Computed values

According to DFT (r2SCAN), tetragonal TiAl (titanium aluminide) in P4/mmm (L1₀, (110)[1-10] shear, other stresses relaxed) has a G (small strain) of 50 GPa.
At the DFT (r2SCAN) level, cubic CuI (copper(I) iodide) in F-43m (pure shear stress on the (111) plane in the [1-10] direction) shows a G (small strain) of 11.5 GPa.
At the DFT (r2SCAN) level, HfC in Fm-3m (in shear on (111) along [11-2], other stresses relaxed) shows a G (small strain) of 203 GPa.
At the DFT (r2SCAN) level, hexagonal WC (tungsten carbide) in P-6m2 (WC-type, (11-20)[0001] shear, other stress components relaxed) shows a G (small strain) of 318 GPa.